Calculated properties

Calculations on Mo3La on amorphous SiO2 with DFT-r2SCAN (remark: a learned potential made the glass) yield an effective work function of 3.26 eV, a Φm,vac (separated metal slab) of 2.60 eV and a work per unit area to separate the interface without relaxation of 1.96 J m⁻².